crystal; case; functional; remark; result
MoO2Br2* → MoO2Br* + Br* on Mo(110) precovered with 3.6 Br/nm²; supercell area of 1.12 nm²; harmonic transition-state theory on rev-vdW-DF2; "this method missed its lab check on clean surfaces' barriers; the layer rearranges into a higher form than its reference, and a lower one may exist; it may split as it lands; the saddle has no imaginary mode on a rigid slab; may be too fast, as any rise to the separated fragments isn't counted"; "base-10 logarithm of the forward reaction rate constant in s⁻¹ at 200 °C 8.9; base-10 logarithm of the forward reaction rate constant in s⁻¹ at 300 °C 9.5; base-10 logarithm of the forward reaction rate constant in s⁻¹ at 400 °C 10.0"
decomposition of surface-bound CH to atomic C and H on the aluminum-terminated (110) facet of Al3Ti; -; harmonic transition-state theory on RPBE//rev-vdW-DF2; -; "base-10 logarithm of the forward reaction rate constant in s⁻¹ at 200 °C 0.7; base-10 logarithm of the forward reaction rate constant in s⁻¹ at 300 °C 2.9; base-10 logarithm of the forward reaction rate constant in s⁻¹ at 400 °C 4.4; log10 of the site-normalized backward rate constant in s⁻¹ at unit coverages, 300 °C 9.9"